Calculated properties

Task: estimate the r2SCAN+rVV10 result for Im-3m Ta(111) on R-3m BaNiF6(11-20) (remark: this method failed a lab check: work of separation).
Answer: work of separation 4.40 J/m²

Q: What does r2SCAN+rVV10 give for Ti3AlN(110) on top of RbNdS2(10-14) (remark: this method failed a lab check: work of separation)?
A: The work of separation is 1.90 J/m².

Q: What does r2SCAN+rVV10 give for Bi2Ru2O7(111) on top of TiSi(001)?
A: The work of separation is 3.07 J/m², the shortest distance across is 1.70 Å and the contact potential is -0.243 eV.

Q: What does r2SCAN+rVV10 give for P4/nmm SnO(001) on Immm K2PtS2(011)?
A: The work of separation is 0.269 J/m², the shortest distance across is 3.72 Å and the interface dipole is 0.817 eV.

Q: What does r2SCAN+rVV10 give for PbSe(110) on top of Rb3AuO(110)?
A: The work of separation is 0.705 J/m², the shortest distance across is 2.08 Å and the interface dipole is 2.56 eV.

Q: What does r2SCAN+rVV10 give for I4/mmm Li2CN2(101) on R3m GeTe(11-20)?
A: The work of separation is 0.279 J/m², the shortest distance across is 2.15 Å and the interface dipole is -0.993 eV.

Q: What does r2SCAN+rVV10 give for WO3(001) on top of Sr3BiN(100)?
A: The work of separation is 2.03 J/m², the shortest distance across is 2.10 Å and the interface dipole is 4.85 eV.

Q: What does r2SCAN+rVV10 give for AgInTe2(110) on top of KLuS2(10-11)?
A: The work of separation is 0.461 J/m², the shortest distance across is 2.52 Å and the interface dipole is 1.57 eV.

Q: What does r2SCAN+rVV10 give for Na(110) on top of TiSe2(0001), lattice match 2?
A: The work of separation is 1.25 J/m², the shortest distance across is 2.70 Å and the contact potential is -2.64 eV.

Task: estimate the r2SCAN+rVV10 result for La2Zr2O7(110) on top of SrTiO3(110).
Answer: work of separation 1.00 J/m², shortest distance across 1.97 Å and interface dipole -0.612 eV

Q: What does r2SCAN+rVV10 give for monoclinic ZrO2(11-1) on top of ZnWO4(111)?
A: The work of separation is 1.64 J/m², the shortest distance across is 1.97 Å and the interface dipole is -0.842 eV.

Q: What does r2SCAN+rVV10 give for PtO2(100) on top of MoO3(100)?
A: The work of separation is 0.336 J/m², the shortest distance across is 2.00 Å and the interface dipole is 0.294 eV.